BaMgSe2 in R-3m / r²SCAN+rVV10, for its lowest face / surface energy: 0.39 J m⁻² / ionisation potential (IP) of the facet: 4.54 eV